Calculated properties

crystal	symmetry	system	theory	remark	result
4H-SiC	-	substitutional Te impurity at the C site, 4H, C(k) site, q = +2, defect concentration 1×10²⁰ cm⁻³, free-carrier scattering neglected	PBEsol (partly with r2SCAN force constants) + T-matrix and Boltzmann transport	the same calculation in r2SCAN missed its lab check on dopants that give free carriers; the defect's scattering is probably a little low; from a small supercell, whose images affect the defect strongly	mean phonon-defect scattering rate from the force-constant change alone (2 THz) 0.12 ns⁻¹; mean phonon-defect scattering rate from the force-constant change alone (3 THz) 0.69 ns⁻¹; mean phonon-defect scattering rate from the force-constant change alone (4 THz) 3.2 ns⁻¹; mean phonon-defect scattering rate from the force-constant change alone (6 THz) 52 ns⁻¹; mean phonon-defect scattering rate from the force-constant change alone (8 THz) 140 ns⁻¹; mean phonon-defect scattering rate from the force-constant change alone (12 THz) 96 ns⁻¹
CaF2	Fm-3m	vacancy of Ca next to interstitial H, charge -1, atom: F with 3 Ca at 2.25 Å, 2.6 Å from the defect	HSE06 ΔSCF on r2SCAN geometries	such values missed their lab check, which had only other elements	core-level F 1s binding-energy shift (relative to the perfect crystal) -1.28 eV
adsorbed B atom on Al3Sc(111) with mixed Al–Sc termination	-	B areal density 1.1 nm⁻², minimum-energy site	RPBE on rescaled rev-vdW-DF2 geometries	the same calculation in rev-vdW-DF2 missed its lab check on pure metals	adsorption energy (B taken from gaseous BH3 minus 3/2 H2, negative if exothermic) -0.16 eV
amorphous In-Ga-Zn oxide (In:Ga:Zn = 3:1:2)	-	Zn atom (bonded to 4 O; 2.90 Å from the defect) at an O vacancy holding one H (charge +1; as H on metal; the missing O was bonded to 1 In, 1 Ga and 2 Zn; nearest metals Ga at 1.7 Å, In at 2.2 Å, Zn at 2.9 Å, Zn at 3.0 Å and Zn at 3.0 Å)	HSE06 on r2SCAN geometries	such values missed their lab check; a learned potential made the glass; includes a lasting rearrangement of the glass	quadrupole coupling C_Q of ⁶⁷Zn 15.0 MHz
the reaction cyclo[CCCHCHCH]* → CCHCHCHC* on Si-terminated C49-TiSi2(021) (axes a < c < b)	-	-	rev-vdW-DF2	this method missed its lab check; a much lower path may exist	activation barrier from the adsorbed reactant 1.50 eV
an isolated pair of neutral Ti and Cd atoms	-	lowest electronic state found, head-on collision, by centre-of-mass energy	scalar-relativistic Hartree-Fock	not checked against measurements	distance of closest approach (at 3 eV) 2.181 Å; distance of closest approach (at 10 eV) 1.762 Å; distance of closest approach (at 30 eV) 1.423 Å; distance of closest approach (at 100 eV) 1.089 Å; distance of closest approach (at 300 eV) 0.830 Å; distance of closest approach (at 1000 eV) 0.603 Å
H interstitial near the amorphous Al2O3/amorphous InGa3Zn2O8 interface	-	depth of 3.0 Å in amorphous InGa3Zn2O8 from interface 2, 1 O neighbor(s) in charge state +1, 1 Ga and 1 In neighbor(s) in charge state -1, E_F = E_VBM of a-InGa3Zn2O8, referenced to molecular H2	r2SCAN	one site in one model; its depth differs with its charge; not checked against measurements	formation energy (charge +1) -2.18 eV
thermal ALD cycle Mo(CH2CHCH2)4 / purge / CH3CH2OH / purge for Mo on Mo(110)	-	doses: 10 Pa for 2 s then 100 Pa for 10 s, with 5 s purges	a mean-field microkinetic model on RPBE//rev-vdW-DF2 (worse than guessing on published processes)	this model missed its lab check; the precursor already loosens a ligand as it lands; the model has no sink for the precursor's carbon, so any that stays limits growth; no growth of Mo, with solid C favoured; that may be false, as this functional puts deposition too far uphill	net Mo growth per cycle (100 °C) 0.00 atoms/nm²; net Mo growth per cycle (200 °C) 0.00 atoms/nm²; net Mo growth per cycle (300 °C) 0.00 atoms/nm²; net Mo growth per cycle (400 °C) 0.00 atoms/nm²
loss of one O atom from adsorbed CHCO to the Ir(111) surface, leaving CHC* and O*	-	-	rev-vdW-DF2	not checked against measurements	reaction energy (each species adsorbed separately) 0.66 eV
Mo3Al(111) surface	No. 223	outer planes as cut: Al/Mo3/Al/Mo3 at depths of 0.0/0.7/1.4/2.1 Å	optB88-vdW//rev-vdW-DF2	not checked against measurements	work function 4.4 eV
gas-phase dissociative ionization e⁻ + Te(OH)(OiPr) → Te(OH) + OiPr⁺ (rearranged) + 2 e⁻	-	-	r2SCAN-D4//ωB97X-D3(BJ)	not checked against measurements	thermochemical threshold energy at 0 K 7.97 eV
cubic Sc2O3	-	substitutional As impurity at the Sc site, lattice site of multiplicity 8 and Wyckoff letter a, bonded to 6 O, bond lengths averaging 2.12 Å	r2SCAN	-	Bader charge of the As atom (defect charge +2) 2.85 e; Bader charge of the As atom (defect charge 0) 1.76 e